| Crystal | Symmetry | Case | Theory | Remark | Result |
|---|---|---|---|---|---|
| 4H-SiC | P63mc | O on C's site next to a vacancy of C, 4H polytype, charge +1, spin 1/2, on the hexagonal site of C and the quasi-cubic site of C, about Cs symmetry, nucleus: C with 4 Si at 1.87 to 1.90 Å, 1.87 Å from the atom with the most spin, mean of 2 alike | PBEsol on HSE06 geometries | - | ¹³C Fermi contact term a 21.5 MHz; ¹³C anisotropic hyperfine parameter b (A∥ = a + 2b) 5.16 MHz; net spin within the atom's Voronoi cell 0.053 electrons |
| non-crystalline Ga-Zn oxide of metal composition Ga:Zn = 1:1 | - | Ga atom (neighbours O at 1.85, 1.86 and 1.87 Å; H at 1.70 Å; nearest metal Ga at 3.06 Å; 1.7 Å from the defect) at an O vacancy holding one H (charge 0; as H on metal; the missing O was bonded to 2 Ga and 1 Zn; nearest metals Ga at 1.8 Å, Ga at 2.0 Å, Zn at 2.4 Å, Ga at 3.6 Å and Ga at 3.7 Å) | HSE06 on r2SCAN geometries | not checked against measurements; a learned potential made the glass; this method's Ga and In couplings were 30 to 70% too small in two measured radicals; the isotropic part lacks core polarization; this form is never the stable one in HSE06 | isotropic ⁶⁹Ga hyperfine interaction A_iso 371 MHz; ⁶⁹Ga principal HFCC (smallest in magnitude) 353 MHz; intermediate-magnitude principal component of the gallium-69 hyperfine interaction 354 MHz; principal ⁶⁹Ga HFCC (largest in magnitude) 407 MHz |
| splitting of TeH(CF3)⁺ in vacuum into neutral TeH and the CF3 cation | - | - | ωB97M-V//ωB97X-D3(BJ) | not checked against measurements | energy change on dissociation at 0 K 1.88 eV |
| the aqueous cleavage of the Ga-As bond of Ga(OH)2(H2O)-AsH2 (a cluster model of GaAs) by HBr | - | 3 further explicit waters, etchant at 1 mol/L, its parts already together, a path on which the metal first binds the new group | ωB97M-V/SMD//B3LYP-D4 | this method missed its lab check; the metal has fewer neighbors than in many solids, so may react far more easily than its film; the metal may hold too few waters; ωB97M-V's barriers on metals are below measured ones | Gibbs free energy barrier at 25 °C (largest rise from the reactants or any preceding minimum) 78.7 kJ/mol; decadic logarithm of the Eyring–Polanyi rate per bond in s⁻¹ at 25 °C with the pre-formed etchant complex at 1 mol dm⁻³ -1.0 |
| rhombohedral YOF | R-3m | Mg_Y defect | HSE06 | - | minimum Mg–F interatomic distance in charge state +2 1.98 Å; displacement of Mg from the lattice site in charge state +2 0.60 Å; minimum Mg–O interatomic distance in charge state +1 2.01 Å; displacement of Mg from the lattice site in charge state +1 0.48 Å |
| gaseous PtS2 | - | name: platinum disulfide | binary-encounter-Bethe (BEB) theory on Hartree-Fock orbitals with an ωB97M-V threshold | not checked against measurements; its ionization threshold is unsure; Hartree-Fock's electronic state may differ from DFT's; spin-contaminated | maximum total electron-impact ionization cross section 12.1 Å²; electron impact energy at maximum σ_ion 70 eV |
| non-crystalline In-Ga oxide of metal composition In:Ga = 2:1 | - | O atom (neighbours Ga at 1.88 Å (which has 5 O), Ga at 2.04 Å (5 O), In at 2.15 Å (6 O); 2.49 Å from the defect) at an O vacancy (charge 0; the missing O was bonded to 1 In and 2 Ga; nearest metals Ga at 2.0 Å, In at 2.1 Å, Ga at 2.3 Å, In at 2.4 Å and In at 3.2 Å) | LAK on r2SCAN geometries | such values missed their lab check; a learned potential made the glass | C_Q(¹⁷O) 2.22 MHz; electric-field-gradient (EFG) asymmetry η 0.17 |
| gaseous Mo(PF3)5 | - | - | ωB97M-V//PBE0-D3(BJ) | - | spin multiplicity of the lowest-energy spin state 1 |
| an isolated pair of neutral Ne and Au atoms | - | lowest electronic state found, relative to the separate atoms | scalar-relativistic Hartree-Fock | not checked against measurements | E_int at R = 2 Å 1.702 eV; E_int at R = 2.2 Å 0.905 eV; E_int at R = 2.4 Å 0.495 eV; E_int at R = 2.6 Å 0.277 eV; E_int at R = 2.8 Å 0.157 eV |
| I4/mmm Pt2Si(112) under a thin melt-quenched Al2O3 layer | - | film areal density 51×10¹⁴ cm⁻², averaged over 2 structural models, A = 137 Å² | LAK + Boltzmann transport | the same calculation in r2SCAN missed its lab check on pure metals; a learned potential made the layer | non-specularity 1 − p of electron scattering (0 if specular) 0.865; surface-scattering contribution to the resistivity–thickness product per surface, thick-film limit, averaged over current directions 25.92 μΩ cm nm; resistivity size-effect coefficient per surface, Δρ × t, thick-film limit, transport along [11-1] 24.31 μΩ cm nm; resistivity size-effect coefficient per surface, Δρ × t, thick-film limit, transport along [1-10] 27.47 μΩ cm nm |
| atomic F adsorbed on bare IrO2(110) | - | coverage 0.83 per nm² | vdW-DF2 | the same calculation in r2SCAN+rVV10 missed its lab check; the thin slab distorts | binding energy to the surface (negative if bound) -3.97 eV; adsorption energy relative to ½ F2 -3.06 eV |
| AsH3 adsorbed on bare θ-TaN(0001), ending in Ta | - | coverage 1.12 per nm², reacted: split into AsH (on Ta) and 2 × H (on Ta), 2 As-H bonds opened | rev-vdW-DF2 | the same calculation in r2SCAN+rVV10 missed its lab check; the surface is metastable, as it has a lower form | reactive adsorption energy E_ads vs. gas-phase adsorbate (more negative = stronger binding) -5.36 eV |